Calculated properties

*MoO2Br2 → *MoO2Br + *Br on NH*-precovered Mo(321), 12.6 NH* nm⁻² (surface cell area 1.11 nm²) was studied in rev-vdW-DF2, where its Mo–Br distance in the transition state, breaking bond equals 3.81 Å, its TS imaginary mode frequency with a frozen slab (absolute value) equals 27 1/cm, its total net Bader charge of the adsorbed species in the TS geometry equals -1.21 e and its ZPE difference between transition state and initial state equals 0.00 eV.
the reaction MoBr4* → MoBr3* + Br* on Si-terminated tetragonal MoSi2(112) precovered with 16.9 Si per nm² (1.24 nm² cell) was studied in rev-vdW-DF2 (remark: the layer has a lower arrangement that the search missed; the saddle has no imaginary mode on a rigid slab; the surface itself rearranges; counts from the reactant's rearranged layer), where its Mo–Br distance in the transition state, breaking bond equals 3.50 Å, its total net Bader charge of the adsorbed species in the TS geometry equals -1.28 e and its ZPE difference between transition state and initial state equals -0.01 eV.